Computed values

Compound & Symmetry & Case & Functional & Remark & Result \\
\hline
tetragonal Zr-Pd compound ZrPd$_{3}$ & I4/mmm & (100) face, film 7.9 angstroms in thickness & DFT (PBEsol) & - & electronic DOS in a window of about ±0.2 eV centered on the Fermi energy 0.471 states/eV per atom \\
hexagonal Ru-Rh compound RuRh$_{3}$ & P6$_{3}$/mmc & - & r²SCAN+rVV10 & - & electronic DOS in a window of about ±0.2 eV centered on the Fermi energy 1.373 states/eV per atom \\
tetragonal Au-Cu compound Au$_{3}$Cu$_{2}$ & I4/mmm & (110) face, film 8.0 angstroms in thickness & r2SCAN meta-GGA & - & electronic DOS in a window of about ±0.2 eV centered on the Fermi energy 0.282 states/eV per atom \\
tetragonal hafnium zirconium niobium nitride Hf$_{2}$ZrNbN$_{4}$ & I-4m2 & - & HSE06 hybrid DFT & - & electronic DOS in a window of about ±0.2 eV centered on the Fermi energy 0.315 states/eV per atom \\
tetragonal Nb-W compound NbW & P4/nmm & - & DFT (PBEsol) & - & electronic DOS in a window of about ±0.2 eV centered on the Fermi energy 0.588 states/eV per atom \\
cubic iridium rhodium zinc silicide IrRhZnSi & F-43m & (110) face, film 10.4 angstroms in thickness & DFT-LDA & - & electronic DOS in a window of about ±0.2 eV centered on the Fermi energy 0.387 states/eV per atom \\
C14 Laves phase KAg$_{2}$ & - & (10-10) face, film 5.0 angstroms in thickness & r2SCAN meta-GGA & doubtful & electronic DOS in a window of about ±0.2 eV centered on the Fermi energy 0.310 states/eV per atom \\
orthorhombic Ca-Mg-Ir compound CaMg$_{2}$Ir & Cmcm & (100) face, film 10.6 angstroms in thickness & DFT (PBEsol) & doubtful & electronic DOS in a window of about ±0.2 eV centered on the Fermi energy 0.494 states/eV per atom \\
MgNbCo2 & P4/mmm & (110) surface, 6.4 Å film & HSE06 hybrid DFT & - & electronic DOS in a window of about ±0.2 eV centered on the Fermi energy 0.449 states/eV per atom; spin polarization ratio near the Fermi energy -4.59 %; largest atomic spin magnetic moment 1.644 μ_B \\
tetragonal Zr-Ru-Rh compound Zr$_{4}$RuRh & P4/mmm & (101) face, film 15.6 angstroms in thickness & DFT-LDA & - & electronic DOS in a window of about ±0.2 eV centered on the Fermi energy 0.883 states/eV per atom \\
MnCo5Ga2 & I4/mmm & - & HISS & - & electronic DOS in a window of about ±0.2 eV centered on the Fermi energy 0.343 states/eV per atom; spin polarization ratio near the Fermi energy -34.77 %; largest atomic spin magnetic moment 3.803 μ_B \\
RuCo2Cu & I-4m2 & - & rMS-RPBEl & - & electronic DOS in a window of about ±0.2 eV centered on the Fermi energy 0.649 states/eV per atom; ⟨v$_{F}$⟩ 3.350 10⁵ m/s; spin polarization ratio near the Fermi energy -13.46 %; largest atomic spin magnetic moment 1.979 μ_B \\
Pd3In & P63/mmc & - & HSE06 hybrid DFT & - & electronic DOS in a window of about ±0.2 eV centered on the Fermi energy 0.321 states/eV per atom \\
monoclinic V-Rh compound V$_{4}$Rh & C2/m & (001) face, film 13.1 angstroms in thickness & HSE06 hybrid DFT & - & electronic DOS in a window of about ±0.2 eV centered on the Fermi energy 0.660 states/eV per atom \\
tetragonal Hf-Ni compound HfNi$_{8}$ & I4/mmm & - & HSE06 hybrid DFT & - & electronic DOS in a window of about ±0.2 eV centered on the Fermi energy 0.300 states/eV per atom; spin polarization ratio near the Fermi energy -38.16 %; largest atomic spin magnetic moment 0.681 μ_B \\
MnFe3Co & Imm2 & (010) surface, 5.2 Å film & HSEsol & - & electronic DOS in a window of about ±0.2 eV centered on the Fermi energy 0.309 states/eV per atom; spin polarization ratio near the Fermi energy -11.99 % \\
In4SbSe3 & I4/mmm & - & HSE06 hybrid DFT & - & electronic DOS in a window of about ±0.2 eV centered on the Fermi energy 0.325 states/eV per atom \\
orthorhombic calcium gold tin nitride Ca$_{4}$AuSnN$_{2}$ & Amm2 & (010) face, film 5.2 angstroms in thickness & DFT (PBEsol) & - & electronic DOS in a window of about ±0.2 eV centered on the Fermi energy 0.395 states/eV per atom \\
monoclinic Zr$_{3}$C$_{2}$O & C2/m & (010) face, film 14.7 angstroms in thickness & BEEF-vdW & - & electronic DOS in a window of about ±0.2 eV centered on the Fermi energy 0.358 states/eV per atom \\
MoRhPt & I4mm & (110) surface, 9.7 Å film & DFT-LDA & - & electronic DOS in a window of about ±0.2 eV centered on the Fermi energy 1.096 states/eV per atom \\
tetragonal V-Pd compound VPd & P4/nmm & (001) face, film 11.9 angstroms in thickness & DFT (PBEsol) & doubtful & electronic DOS in a window of about ±0.2 eV centered on the Fermi energy 1.255 states/eV per atom \\
BaSi & Pnma & (010) surface, 8.1 Å film & DFT (PBEsol) & - & electronic DOS in a window of about ±0.2 eV centered on the Fermi energy 1.054 states/eV per atom \\
tetragonal niobium telluride Nb$_{5}$Te$_{4}$ & I4/m & - & r²SCAN+SOC & - & electronic DOS in a window of about ±0.2 eV centered on the Fermi energy 0.576 states/eV per atom \\
TiTe2 & P63mc & - & rVV10 & - & electronic DOS in a window of about ±0.2 eV centered on the Fermi energy 0.533 states/eV per atom \\
strontium palladium copper arsenide Sr$_{2}$PdCuAs$_{4}$ & - & (110) slab, around 8 Å in thickness, indices relative to the ordered structure's axes, outermost Pd exchanged for Ni & DFT (PBEsol) & - & electronic DOS in a window of about ±0.2 eV centered on the Fermi energy 0.447 states/eV per atom \\
tetragonal Pt-Cu-Al compound Pt$_{2}$CuAl & I4/mmm & (100) face, film 8.0 angstroms in thickness & DFT (PBEsol) & - & electronic DOS in a window of about ±0.2 eV centered on the Fermi energy 0.453 states/eV per atom \\
Mn-Fe compound Mn$_{3}$Fe & - & (0001) slab, ~12 Å thick ({0001} of the parent hexagonal lattice), outermost Fe replaced by Co & HSE06 hybrid DFT & - & electronic DOS in a window of about ±0.2 eV centered on the Fermi energy 0.786 states/eV per atom \\
tetragonal Mg-Y-Sc compound MgY$_{2}$Sc & P4mm & (110) face, film 7.4 angstroms in thickness & HISS & - & electronic DOS in a window of about ±0.2 eV centered on the Fermi energy 1.232 states/eV per atom \\
orthorhombic Mg-Ir-Zn compound Mg$_{2}$Ir$_{3}$Zn$_{3}$ & Amm2 & (010) face, film 11.8 angstroms in thickness & DFT-LDA & - & electronic DOS in a window of about ±0.2 eV centered on the Fermi energy 0.484 states/eV per atom \\
orthorhombic ordered W$_{0.5}$Mo$_{0.5}$Ge$_{2}$ & Cmmm & (010) face, film 16.4 angstroms in thickness & DFT (PBEsol) & - & electronic DOS in a window of about ±0.2 eV centered on the Fermi energy 0.588 states/eV per atom \\
tetragonal Ti-Mo-Cu compound Ti$_{2}$MoCu & P4/mmm & (110) face, film 4.5 angstroms in thickness & r²SCAN+SOC & - & electronic DOS in a window of about ±0.2 eV centered on the Fermi energy 0.931 states/eV per atom \\
Zr3TiAs4 & P3m1 & (11-20) surface, 5.6 Å film & HSE06 hybrid DFT & - & electronic DOS in a window of about ±0.2 eV centered on the Fermi energy 0.349 states/eV per atom \\